First-principles data

crystal	system	method	remark	result
atomic O adsorbed on Ru(0001) precovered with 3.1 Me-amd per nm²	1.59 nm² cell, Me-amd: N,N'-dimethylacetamidinate	r²SCAN+rVV10//rev-vdW-DF2	the same calculation in rev-vdW-DF2 missed its lab check on clean surfaces; the clean surface's cell may differ in width	change in adsorbate binding energy from the clean surface (positive = weakened, negative = strengthened) 0.07 eV
amorphous Ga-Zn oxide (Ga:Zn = 1:2)	Zn atom (bonded to 4 O; 3.96 Å from the defect) at an O vacancy holding one H (charge -1; as H on metal; the missing O was bonded to 3 Ga; nearest metals Ga at 1.5 Å, Ga at 1.9 Å, Ga at 2.0 Å, Zn at 2.5 Å and Zn at 3.4 Å)	r²SCAN	such values missed their lab check; a learned potential made the glass; it may ionize in a larger cell; metals trap two of the electrons, and in HSE06 such forms are almost never as stable as charge +1	nuclear quadrupole coupling constant C_Q of ⁶⁷Zn -24.0 MHz; asymmetry parameter of the nuclear quadrupole interaction 0.67
non-polar orthorhombic (Pbcn) HfO2 with Al on 12.5% of the cation sites and W on 6.25% of the cation sites	stress-free, one quasi-random Hf26Al4W2O64 cell	r²SCAN+rVV10	not checked against measurements	min(a_pc, b_pc, c_pc) 4.833 Å; intermediate pseudo-cubic cell parameter 5.130 Å; longest pseudocubic lattice constant 5.654 Å
O/Ir(111) with 23.6 O atoms nm⁻² adsorbed on the originally clean surface	reaction H2O(g) → O(surface) + H2(g), lateral cell area of 0.76 nm²	r²SCAN+rVV10	this method missed its lab check; a rebuilt layer, which a real surface needn't reach; r2SCAN+rVV10's magnetism here may be an artefact	ΔE_r averaged over coverage from 0 to this value 1.31 eV
amorphous In-Zn oxide (In:Zn = 5:1)	O atom (bonded to 3 In and 1 Zn; 3.93 Å from the defect) at an O vacancy holding one H (charge +1; as H on metal; the missing O was bonded to 4 In; nearest metals In at 2.0 Å, In at 2.4 Å, In at 2.4 Å, In at 2.9 Å and In at 3.4 Å)	r²SCAN	such values missed their lab check; a learned potential made the glass	¹⁷O quadrupole coupling C_Q (eQV_zz/h) -1.71 MHz; asymmetry parameter of the nuclear quadrupole interaction 0.64
amorphous In-Ga-Zn oxide (In:Ga:Zn = 3:1:1)	14 Ga atoms, defect-free, quenched sample 5	r²SCAN	not checked against measurements; a learned potential made the glass	initial-state ΔBE(Ga 1s), avg. of the 9 atoms bonded to 4 O vs. avg. of all Ga 0.01 eV; initial-state ΔBE(Ga 1s), avg. of the 4 atoms bonded to 5 O vs. avg. of all Ga 0.03 eV
(110) face of bare tungsten	ordered monolayer of C6H6O (R-OH → RO* + ½ H2, R = phenyl), areal density 4.72 nm⁻², 2-molecule supercell	rev-vdW-DF2	not checked against measurements	Φ_bare 5.10 eV
wurtzite-type GaN with calcium substituted on 16.7% and silicon on 16.7% of the cation sites	(0001) film, 0% biaxial strain, one Ga₃₂Ca₈Si₈N₄₈ SQS	r²SCAN+rVV10	not checked against measurements	lattice parameter a 3.233 Å; unit-cell edge c 5.205 Å